HSE06 on r2SCAN geometries run on amorphous InGaZnO4 of low density (5.53 g/cm³), O atom (bonded to 1 Ga and 2 Zn; 3.20 Å from the defect) at an O vacancy (charge 0; the missing O was bonded to 2 Ga and 2 Zn; nearest metals Ga at 1.2 Å, Zn at 1.8 Å, Zn at 1.9 Å, Ga at 2.6 Å and Ga at 2.9 Å) (remark: such values missed their lab check; a learned potential made the glass) finished: quadrupole coupling C_Q of ¹⁷O = 4.99 MHz